[DFT-PBEsol] TiIrSi2 (space group Pmmm): vt (polycrystal) = 1.981 km s⁻¹, ΘD (elastic) = 281.2 K
[DFT-PBEsol] ordered In0.25Al0.75 (space group Cmmm, No. 65): vt (polycrystal) = 1.980 km s⁻¹, ΘD (elastic) = 250.8 K
[DFT-PBEsol] Ga5AlN6 (space group R3): vt (polycrystal) = 4.379 km s⁻¹, ΘD (elastic) = 647.3 K
[PBE+D3(BJ)] B1 indium(III) nitride: vt (polycrystal) = 3.505 km s⁻¹, ΘD (elastic) = 496.0 K; vs observed: InN (P63mc): Debye temperature 660 K (calorimetric, fit over narrow temperature range, heat capacity Debye fit)
[DFT-PBEsol] Al5PAs4 (space group R3m): vt (polycrystal) = 3.431 km s⁻¹, ΘD (elastic) = 403.2 K
[DFT (LDA)] rock-salt CdTe (space group Fm-3m): vt (polycrystal) = 1.791 km s⁻¹, ΘD (elastic) = 201.6 K; vs observed: CdTe (sphalerite, F-43m): Debye temperature 163 K (0 K); CdTe (zincblende, F-43m): transverse speed of sound 1.7 km/s (300 K)
[DFT-PBEsol] Al4PAs3 (space group R3m): vt (polycrystal) = 3.476 km s⁻¹, ΘD (elastic) = 409.3 K
[DFT-PBE] Al2AsBi (space group P3m1) (remark: doubtful: the k-mesh, or the interpolation on it, may be too coarse): vt (polycrystal) = 2.182 km s⁻¹, ΘD (elastic) = 238.6 K
[DFT (r2SCAN)] AlAsIn2P2 (space group P3m1, No. 156): vt (polycrystal) = 2.891 km s⁻¹, ΘD (elastic) = 328.9 K
[PBE+D3(BJ)] ordered In0.5Al0.5N (space group P-4m2, No. 115): vt (polycrystal) = 3.800 km s⁻¹, ΘD (elastic) = 537.4 K
[Tersoff (force field)] ST12 carbon: vt (polycrystal) = 8.255 km s⁻¹, ΘD (elastic) = 1501 K; vs observed: C (diamond, Fd-3m): transverse speed of sound 12.8 km/s, Debye temperature 1840 K (calorimetric, specific heat)
[DFT (LDA)] NaK3H4 (space group Pmmm): vt (polycrystal) = 2.893 km s⁻¹, ΘD (elastic) = 358.2 K